Calculated properties

We ran DFT (r2SCAN) on Si at a Σ = 13 (510)[001] symmetric tilt GB in face-centred cubic Cu (Cu substitutional site, 1.2 Å off the boundary plane, 1 solute/0.98 nm²) (remark: this method missed its lab check) and found that its solute binding energy relative to a substitutional site in bulk Cu, negative if bound is -0.34 eV.